First-principles data

| formula | symmetry | functional | surface energy σ [J/m^2] |
|---|---|---|---|
| (111) RbTlTi2O5 surface | Cm | r²SCAN | 0.49 |